Calculated properties

1. BiPd6Ca (P4/mmm), Ti_Ca defect, 1-in-4 replacement: MS2 electronic DOS in a window of about ±0.4 eV centered on the Fermi energy 0.526 states/eV per atom
2. TaPd2 (Immm): HISS electronic DOS in a window of about ±0.2 eV centered on the Fermi energy 0.459 states/eV per atom, average band velocity magnitude at EF 6.340 10⁵ m/s
3. InZr3, thin (0001)-oriented layer, thickness ≈ 10 Å: r²SCAN vacuum work function 4.1 eV
4. ordered Hg0.2Zn0.8S (I-4): evGW@r2SCAN calculated largest gap near EF 2.884 eV, calculated electronic gap between occupied and empty levels 2.884 eV
5. CoTa5 (C2/m), (100) surface plane, t_film = 9.6 Å: HSE12s (remark: doubtful) vacuum work function 4.1 eV
6. GaAl4InSe5S (Cm): PET-OMAD-S+D3(BJ) (machine-learned potential) formation energy from the elements -0.6 eV/atom
7. LaHS2 (P21/m), (010) surface, 13.2 Å film: HSE06 ionisation energy 6.2 eV
8. CoMnSe2 (P-4m2), two-dimensional structure, thickness of 2 layers: r2SCAN+rVV10 (remark: doubtful) vacuum work function 5.1 eV
9. AlAuS2 (P2/c): GGA-PBEsol calculated lowest direct band-gap energy E_dir 1.180 eV
10. MnO2 (Fd-3m), (001) surface, 6.0 Å film: vdW-DF2 (remark: not the ground state) calculated bandgap 0.0 eV; vs measured: bulk MnO2 (β): band gap 0.26 eV (thermal gap from intrinsic conduction, intrinsic conductivity vs temperature)
11. PbAgCs2Br3Cl3 (Fmm2): GGA-PBEsol mean interatomic distance between bromine and its 2 nearest neighbouring atoms 2.778 Å
12. PbMgSe2 (C2/m), (100) surface plane, t_film = 4.0 Å: MS1 calculated bandgap 2.3 eV